Simulation summary

Formula, Space group, System, Functional, Remark, Result
CoNiSn3, Pnma, (100) surface, r2SCAN, -, adsorption energy of NH3 by r2SCAN -0.37 eV
monoclinic InRbSb, No. 12, -, r2SCAN+rVV10, -, volume 35.1 Å³/atom
orthorhombic LaK3As2, No. 72, (010)-oriented surface, r2SCAN, -, ionization energy 2.17 eV
tetragonal TaScN, No. 129, -, HSEsol, -, volume 13.5 Å³/atom
monoclinic Na3BN2, No. 14, (11-2)-oriented surface, r2SCAN, -, surface energy 0.63 J/m2
TlTi3S6, C2/m, -, r2SCAN, the magnetic order is undecided, largest atomic moment 0.35 μB; magnetisation 0.04 T; size of the spin polarisation at Fermi level 49 %; lead of parallel spins over the best other order 0.0 meV per magnetic atom
rhombohedral Au2Pt3La, No. 160, -, r2SCAN, -, volume 19.0 Å³/atom
chalcopyrite SnBeP2, -, -, HSE06, -, calculated least direct gap 1.74 eV; calculated band gap with spin-orbit coupling 1.59 eV
BaSn12Te13, R-3, -, r2SCAN+rVV10, -, bulk modulus 43 GPa
tetragonal Ac2SbTe, No. 123, -, r2SCAN+rVV10, -, bulk modulus 56 GPa
monoclinic strontium hexaborate, No. 4, -, HSE06, -, calculated band gap 9.21 eV
hexagonal Ti2Hf, No. 191, (20-21)-oriented surface, r2SCAN, -, work function 3.30 eV